Simulation summary

α-cristobalite SiO₂(101) surface with 4.9 single silanol groups per nm², band of the O-H stretch of weakly hydrogen-bonded OH bonded to Si (one mode per cell) at the reacting site after the step O-H* + SiMe2(NMe2)2 → O-SiMe2(NMe2)* + HNMe2, 1.6 nm² cell by r2SCAN+rVV10 (remark: such values missed their lab check in r2SCAN+rVV10; the product may have lower forms) -> harmonic vibrational frequency 3704 1/cm, harmonic wavenumber after deuteration (H → D) 2698 1/cm
bare silicon (001) surface with a 2×1 reconstruction, band of the bend of SiH bonded to C and two Si (mixed with the skeletal bend at C bonded to four Si; antisymmetric Si-C stretch of C bonded to four Si; the lower in wavenumber of 2 such; 2 modes per cell) at the reacting site after the step SiH2Cl2(g) → SiHCl2* + H* (at the two atoms of one dimer (bare Si and bare C)), 2.4 nm² cell by r2SCAN+rVV10 (remark: the product may have lower forms; less sure, as it couples to atoms that were held) -> ω_harm (intensity-weighted mean) 632 1/cm, harmonic wavenumber after deuteration (H → D) 569 1/cm